Simulation summary

Task: estimate the vdW-DF2 result for atomic O adsorbed on bare θ-TaN(0001), ending in Ta (coverage of 1.12 nm⁻²) (remark: the surface is metastable, as it has a lower form).
Answer: shortest bond from adsorbate O to surface Ta 2.09 Å